{"formula": "reaction Ru(chd)* → Ru* + chd* on Ru(0001) precovered with 1.9 C6H6 per nm²", "case": "1.59 nm² cell, chd: 1,3-cyclohexadiene", "xc": "r2SCAN+rVV10//rev-vdW-DF2", "remark": "this method puts whole depositions too far uphill", "ΔE_r (each adsorbed species calculated separately) [eV]": 0.37}
{"formula": "bare Mo(110) slab", "case": "reaction [O]* + Ru(tmm)(CO)3 → [O]Ru(tmm)(CO)2* + CO (Ru(tmm)(CO)3 = tricarbonyl(trimethylenemethane)ruthenium) at a full inhibitor layer of acetic acid (bound by AcOH → C2H3O* + O* + ½ H2; 3.9 per nm²), lateral cell area: 1.54 nm²", "xc": "rev-vdW-DF2//r2SCAN+rVV10", "remark": "not checked against measurements; the separated products may be too high", "overall reaction energy, separated reactants to separated products [eV]": 1.07}